First-principles data

Zn₃CrN₄ (space group Pmn2₁, #31) / r²SCAN / crystal density: 5.60 g cm⁻³ / signed distance to the hull of all other phases (positive above): -36 meV atom⁻¹ / cohesive energy (E_coh): 3.65 eV per atom
HfTaC2 (space group R-3m) / r²SCAN / crystal density: 13.58 g cm⁻³ / signed distance to the hull of all other phases (positive above): -15 meV atom⁻¹ / cohesive energy (E_coh): 8.32 eV per atom / D(EF): 0.27 per eV per atom; vs observed: Ta0.5Hf0.5C (alloy, rock salt, Fm-3m): density = 13.6 g/cm³ (X-ray diffraction)
YAB (YAl3(BO3)4) (space group R32) / r2SCAN+rVV10 / crystal density: 3.76 g cm⁻³ / signed distance to the hull of all other phases (positive above): -16 meV atom⁻¹ / cohesive energy (E_coh): 6.88 eV per atom; vs observed: density = 3.72 g/cm³ (huntite type, single crystal)
Na₃Mg₂SbO₆ (space group C2/m, #12) / r2SCAN+rVV10 / crystal density: 4.27 g cm⁻³ / signed distance to the hull of all other phases (positive above): -40 meV atom⁻¹ / cohesive energy (E_coh): 4.54 eV per atom